Simulation summary

[MACE-MPA-0 (machine-learned potential)] δ′-niobium(III) nitride: ΔEf = -1.11 eV atom⁻¹ [measured: NbN (hexagonal): formation enthalpy -56.8 kcal/mol]
[LAK] Al3PAsSb [P3m1, No. 156]: ΔEf = -0.45 eV atom⁻¹
[PBEsol] Zr2GeSiO8 [I-4, No. 82]: ΔEf = -2.95 eV atom⁻¹
[PBE] TaVTe2 [R-3m, No. 166] (remark: doubtful: it includes the strain energy of another functional's geometry): ΔEf = 0.43 eV atom⁻¹
[PET-OMat-S (machine-learned potential)] rock-salt hafnium(IV) carbide: ΔEf = -1.01 eV atom⁻¹ [measured: formation enthalpy -226 kJ/mol (298 K)]
[r²SCAN] HfNbV2S8 [P2/m, No. 10] (remark: doubtful: it includes the strain energy of another functional's geometry): ΔEf = -1.04 eV atom⁻¹
[SevenNet-0 (machine-learned potential)] BaHf3O6 [P4/mmm]: ΔEf = -2.86 eV atom⁻¹
[PBE] TiSiC2 [P-4m2, No. 115] (remark: doubtful: it includes the strain energy of another functional's geometry): ΔEf = -0.07 eV atom⁻¹
[MACE-MPA-0 (machine-learned potential)] Be2TaVC2 [P-6m2, No. 187]: ΔEf = -0.29 eV atom⁻¹
[PBE+D3(BJ)] WPBr [P-6m2]: ΔEf = 0.12 eV atom⁻¹
[PBE] Pd2Au3Cu2Si3 [P2/m, No. 10] (remark: doubtful: it includes the strain energy of another functional's geometry): ΔEf = -0.10 eV atom⁻¹
[PBE+U] Ni3Zn5O8 [P3m1, No. 156]: ΔEf = -1.49 eV atom⁻¹
[vdW-DF-cx] Y2Al2BN5 [R3m, No. 160] (remark: doubtful: it includes the strain energy of another functional's geometry): ΔEf = -1.18 eV atom⁻¹
[PBEsol] CrZn3As2Cl2 [Cmm2, No. 35]: ΔEf = -0.28 eV atom⁻¹
[PBEsol] LiAu3O2 [R-3m, No. 166]: ΔEf = -0.45 eV atom⁻¹
[LDA] Mg2Zn5S6Se [R3m, No. 160]: ΔEf = -1.01 eV atom⁻¹
[PBE] LiAgV2O4 [P2/m, No. 10]: ΔEf = -1.75 eV atom⁻¹
[MS2] Mn6SnGe [P4/mmm, No. 123] (remark: not the ground state; doubtful: it includes the strain energy of another functional's geometry): ΔEf = -0.05 eV atom⁻¹
[PET-OMat-S (machine-learned potential)] TaWSe3Te [P3m1, No. 156] (remark: doubtful: it includes the strain energy of another functional's geometry): ΔEf = -0.51 eV atom⁻¹
[SCAN] AgNi2Sn [F-43m]: ΔEf = 0.16 eV atom⁻¹
[PET-OMat-S (machine-learned potential)] Hf2ZrCr2N5 [I4/mmm]: ΔEf = -1.24 eV atom⁻¹
[r²SCAN] CuAu-type NiPt, spins ferromagnetic (remark: doubtful: it includes the strain energy of another functional's geometry): ΔEf = -0.13 eV atom⁻¹ [measured: Pt0.5Ni0.5 (alloy, Fm-3m): formation enthalpy -9.264 kJ/mol (298 K, solid solution, from solid Pt and Ni)]
[r2SCAN+rVV10] Pb2SnGeF8 [P4mm, No. 99]: ΔEf = -2.47 eV atom⁻¹
[PBE] Be15V6Mn8 [Fm-3m, No. 225]: ΔEf = -0.06 eV atom⁻¹
[PBE] KIrMnAs2 [I-4m2, No. 119] (remark: doubtful: it includes the strain energy of another functional's geometry): ΔEf = -0.40 eV atom⁻¹
[r²SCAN] VNbS4 [Pmma, No. 51]: ΔEf = -0.81 eV atom⁻¹
[PBE+D3] In4Ga3N7 [R3m, No. 160] (remark: doubtful: it includes the strain energy of another functional's geometry): ΔEf = -0.25 eV atom⁻¹
[r²SCAN] MgHgF3 [Pm-3m, No. 221]: ΔEf = -2.65 eV atom⁻¹
[PBEsol+D3(BJ)] Hg2SSe [P3m1, No. 156]: ΔEf = -0.24 eV atom⁻¹
[r²SCAN] RbGaTe2 [P63/mmc]: ΔEf = -0.58 eV atom⁻¹
[PBE] Li3As2SbO6 [C2/m]: ΔEf = -1.21 eV atom⁻¹
[PBE] Al3P2Sb [Imm2, No. 44]: ΔEf = -0.43 eV atom⁻¹